{"compound": "Cu₆AsN", "space_group": "Fm3̄m, cubic", "method": "SOGGA11", "m_e* [mₑ]": 0.24}
{"compound": "KRb₂Sc₃Te₆", "space_group": "Cm, monoclinic", "method": "WC", "remark": "doubtful", "m_e* [mₑ]": 0.71}
{"compound": "K₂BiIO₆", "space_group": "Fm3̄m, cubic", "method": "DFT-LDA", "m_e* [mₑ]": 0.24}
{"compound": "BaSrAl4O8", "space_group": "P-31m", "method": "r2SCAN+D3(BJ)-ATM", "m_e* [mₑ]": 0.41}
{"compound": "ScSb3STe5", "space_group": "Pm", "method": "rVV10", "remark": "doubtful", "m_e* [mₑ]": 0.29}
{"compound": "CaAl₂Te₄", "space_group": "Cccm, orthorhombic", "method": "GGA-PBEsol", "m_e* [mₑ]": 0.28}
{"compound": "Na₃Tl₂InO₆", "space_group": "C2/m, monoclinic", "method": "GGA-PBEsol", "m_e* [mₑ]": 0.24}
{"compound": "CaGeCl4", "space_group": "C2/m", "method": "r2SCAN+rVV10", "m_e* [mₑ]": 0.67}
{"compound": "Po₃SeS₅", "space_group": "P1, triclinic", "method": "optB86b-vdW", "m_e* [mₑ]": 0.30}
{"compound": "Sb₂S₂Te", "space_group": "R3m, rhombohedral", "method": "MGGAC", "m_e* [mₑ]": 0.51}
{"compound": "Sc₂SnSi₃O₁₁", "space_group": "P1, triclinic", "method": "r2SCAN+rVV10", "m_e* [mₑ]": 0.77}
{"compound": "KNa₅H₄F₂", "space_group": "Cm, monoclinic", "method": "GGA-PBEsol", "m_e* [mₑ]": 0.55}
{"compound": "Li₂TaBiO₆", "space_group": "R3, rhombohedral", "method": "MS1", "m_e* [mₑ]": 0.72}
{"compound": "RbKPdCl₄", "space_group": "Pmmm, orthorhombic", "method": "vdW-DF2", "m_e* [mₑ]": 1.06}
{"compound": "Au₂WS₄", "space_group": "I4̄2m, tetragonal", "method": "rVV10", "m_e* [mₑ]": 0.44}
{"compound": "Zr₃Se₂SH₃Cl₃", "space_group": "Cm, monoclinic", "method": "r2SCAN+D3(BJ)", "remark": "doubtful", "m_e* [mₑ]": 0.92}
{"compound": "K₂PbSeSO₈", "space_group": "R3m, rhombohedral", "method": "GGA-PBEsol", "remark": "doubtful", "m_e* [mₑ]": 0.88}
{"compound": "BaSr₂CaTe₄", "space_group": "P2/m, monoclinic", "method": "r2SCAN meta-GGA", "remark": "doubtful", "m_e* [mₑ]": 0.37}
{"compound": "Cu₃TaSeS₂Te", "space_group": "Cm, monoclinic", "method": "r2SCAN meta-GGA", "remark": "doubtful", "m_e* [mₑ]": 1.06}
{"compound": "PCl3", "space_group": "P-1", "method": "HSE06+D3(BJ)", "m_e* [mₑ]": 0.93}
{"compound": "Ba₂CuAgO₃", "space_group": "Cm, monoclinic", "method": "r2SCAN+D4", "m_e* [mₑ]": 0.84}
{"compound": "K₃LuBr₆", "space_group": "C2/m, monoclinic", "method": "r2SCAN+D3(BJ)-ATM", "m_e* [mₑ]": 0.40}
{"compound": "KNaCdS₂", "space_group": "P2/c, monoclinic", "method": "r2SCAN meta-GGA", "m_e* [mₑ]": 0.35}
{"compound": "In₂Ga₂S₃Se", "space_group": "R3m, rhombohedral", "method": "r2SCAN+D3(BJ)+SOC", "m_e* [mₑ]": 0.18}